First-principles data

When YMn2Al2C in P4/mmm is calculated with PBEsol+DMFT, the largest paramagnetic-state d-shell local moment at long times is 0.822 μB, the maximum short-time (τ = 0) d-shell moment is 2.043 μB and the quasiparticle mass renormalisation is 2.034.
We ran PBEsol+DMFT on Ti3Al in I4/mmm (on the lattice of Ti3In) and found that its largest paramagnetic-state d-shell local moment at long times is 0.247 μB, its maximum short-time (τ = 0) d-shell moment is 1.680 μB and its quasiparticle mass renormalisation is 1.251.
When VPt5 in No. 123 is calculated with PBEsol+DMFT, the largest paramagnetic-state d-shell local moment at long times is 0.281 μB, the maximum short-time (τ = 0) d-shell moment is 1.900 μB and the quasiparticle mass renormalisation is 1.072.
When Zr3VO in No. 221 is calculated with PBEsol+DMFT, the largest paramagnetic-state d-shell local moment at long times is 1.208 μB, the maximum short-time (τ = 0) d-shell moment is 2.320 μB and the quasiparticle mass renormalisation is 1.733.
When VPtS3Te in No. 156 (with the lattice vectors of SnPtS3Te) is calculated with PBEsol+DMFT, the largest paramagnetic-state d-shell local moment at long times is 1.349 μB, the maximum short-time (τ = 0) d-shell moment is 2.164 μB and the quasiparticle mass renormalisation is 2.468.
When Nb2Pd in I4/mcm is calculated with PBEsol+DMFT, the largest paramagnetic-state d-shell local moment at long times is 0.177 μB, the maximum short-time (τ = 0) d-shell moment is 1.775 μB and the quasiparticle mass renormalisation is 1.144.
We ran PBEsol+DMFT on Zr3Pt2RhZn3 in No. 189 and found that its largest paramagnetic-state d-shell local moment at long times is 0.052 μB, its maximum short-time (τ = 0) d-shell moment is 1.115 μB and its quasiparticle mass renormalisation is 1.019.
We ran PBEsol+DMFT on NbCo5 in P-62m (on the lattice of MnCo5) and found that its largest paramagnetic-state d-shell local moment at long times is 0.298 μB, its maximum short-time (τ = 0) d-shell moment is 1.722 μB and its quasiparticle mass renormalisation is 1.536.
We ran PBEsol+DMFT on RuPb2 in No. 140 (at p = 4.5 GPa) and found that its largest paramagnetic-state d-shell local moment at long times is 0.192 μB, its maximum short-time (τ = 0) d-shell moment is 1.485 μB and its quasiparticle mass renormalisation is 1.201.
When Ti6O in No. 162 is calculated with PBEsol+DMFT, the largest paramagnetic-state d-shell local moment at long times is 0.115 μB, the maximum short-time (τ = 0) d-shell moment is 1.648 μB and the quasiparticle mass renormalisation is 1.247.
When MoSnS2Te2 in C2 is calculated with PBEsol+DMFT, the largest paramagnetic-state d-shell local moment at long times is 0.000 μB and the maximum short-time (τ = 0) d-shell moment is 1.756 μB.
We ran PBEsol+DMFT on ordered W0.75Mo0.25C in No. 35 and found that its largest paramagnetic-state d-shell local moment at long times is 0.027 μB, its maximum short-time (τ = 0) d-shell moment is 1.698 μB and its quasiparticle mass renormalisation is 1.015.